Simulation summary

CsKCl2F2 (I4mm), neutral Cs vacancy, 30-atom cell | vdW-DF2 | total magnetization of the cell: 0.984 μ_B | max. atomic spin moment ms: 0.101 μ_B
Si2SSe3 (Cm), Sb replacing Se (SbSe) (site 3 of 3), site fraction 1/18 | r2SCAN+D3(BJ) | total magnetization of the cell: 1 μ_B | max. atomic spin moment ms: 0.330 μ_B
Zn3HgS3Te (Cm), neutral Hg vacancy (VHg), 32-atom supercell | DFT-r2SCAN (remark: doubtful: the moment doesn't fit the electron count, so bands are partly filled on this k-mesh) | total magnetization of the cell: 0.667 μ_B | max. atomic spin moment ms: 0.121 μ_B
monoclinic pentavanadium octasulfide (V5S8) (C2/m, No. 12), substitutional Re impurity at the S site (site 1 of 3), 1 out of 16 | DFT-r2SCAN (remark: doubtful) | total magnetization of the cell: 11.01 μ_B | max. atomic spin moment ms: 1.824 μ_B
Ir5VSc2B2 (P4/mbm), Ru replacing Ir (Ru_{Ir}) (4-fold site), site fraction 1/20 | TM (remark: doubtful) | total magnetization of the cell: 5.26 μ_B
potassium tantalum oxide (KTaO3) (Pm-3m), Sn replacing Ta (SnTa), site fraction 1/8 | DFT-PBEsol (remark: doubtful) | total magnetization of the cell: 0.308 μ_B | max. atomic spin moment ms: 0.028 μ_B
MoFeMn2O6 (R3), Cl replacing O (ClO) (site 1 of 2), site fraction 1/24 | DFT-HSE06 (remark: doubtful) | total magnetization of the cell: 43 μ_B | max. atomic spin moment ms: 4.446 μ_B
MnCaSi2O6 (C2/c), vanadium replacing Si, site fraction 1/8 | DFT-PBEsol (remark: not the ground state) | total magnetization of the cell: 21 μ_B | max. atomic spin moment ms: 4.240 μ_B
InGa4Al2P7 (R3m), neutral P vacancy (site 1 of 7), 42-atom cell | DFT-PBEsol (remark: doubtful: it relaxed to a cell whose proportions differ from the given one's by over 8%) | total magnetization of the cell: 0.874 μ_B | max. atomic spin moment ms: 0.070 μ_B
AlIrF6 (R-3), Mn replacing Ir (MnIr), site fraction 1/4 | mBEEF | total magnetization of the cell: 4 μ_B | max. atomic spin moment ms: 4.101 μ_B
SnSb2Te4 (R-3m), Mn replacing Sb (MnSb), site fraction 1/8 | DFT (LDA) (remark: doubtful: the moment doesn't fit the electron count, so bands are partly filled on this k-mesh) | total magnetization of the cell: 4.64 μ_B | max. atomic spin moment ms: 4.029 μ_B
Sr2KRbI6 (R3), neutral Sr vacancy (VSr) (site 2 of 2), 30-atom supercell | DFT-r2SCAN | total magnetization of the cell: 2 μ_B | max. atomic spin moment ms: 0.296 μ_B
In6N4PAs (P3m1), neutral P-on-In antisite defect (PIn) (site 2 of 6), 36-atom supercell | DFT-HSE06 (remark: doubtful) | total magnetization of the cell: 0.000 μ_B
chalcopyrite zinc germanium diphosphide (I-42d), Ir replacing Zn (IrZn), site fraction 1/8 | DFT-r2SCAN (remark: doubtful) | total magnetization of the cell: 0.181 μ_B | max. atomic spin moment ms: 0.054 μ_B
LiNbO3-type magnesium titanium trioxide (R3c), vanadium replacing Ti, site fraction 1/8 | DFT-r2SCAN | total magnetization of the cell: 0.999 μ_B | max. atomic spin moment ms: 0.972 μ_B
Ba4P2S (I4_1/amd), neutral Ba vacancy (VBa), 28-atom supercell | DD-r2SCANH | total magnetization of the cell: 2 μ_B
Ga2S2Te (I4_1md), Nb replacing Ga (NbGa), site fraction 1/16 | AM05 | total magnetization of the cell: 2 μ_B | max. atomic spin moment ms: 1.509 μ_B
wadsleyite (dimagnesium silicate) (Imma), Bi replacing Si (BiSi), site fraction 1/4 | DFT-PBEsol | total magnetization of the cell: 0.968 μ_B | max. atomic spin moment ms: 0.235 μ_B
titanium orthosilicate (TiSiO4) (F-43m), Al replacing Ti (AlTi), site fraction 1/4 | PBEsol+U | total magnetization of the cell: 0.984 μ_B | max. atomic spin moment ms: 0.132 μ_B
NaMnBi (P4/nmm), neutral H interstitial, 24-atom cell | mBEEF (remark: doubtful) | total magnetization of the cell: 0.333 μ_B | max. atomic spin moment ms: 4.107 μ_B
post-perovskite magnesium metagermanate (Cmcm), Ni replacing Mg (NiMg), site fraction 1/6 | DFT-r2SCAN | total magnetization of the cell: 2 μ_B | max. atomic spin moment ms: 1.636 μ_B
half-Heusler IrZrAs, Fe replacing Ir (FeIr), site fraction 1/8 | r2SCAN+rVV10 | total magnetization of the cell: 1 μ_B | max. atomic spin moment ms: 1.352 μ_B
TaFeRa2O6 (Fm-3m), neutral O vacancy (VO), 40-atom supercell | DFT-r2SCAN (remark: not the ground state) | total magnetization of the cell: 18 μ_B | max. atomic spin moment ms: 4.002 μ_B
FeAgI4 (I-4), neutral Ag vacancy (VAg), 30-atom supercell | DFT-PBEsol (remark: not the ground state) | total magnetization of the cell: 24 μ_B | max. atomic spin moment ms: 3.444 μ_B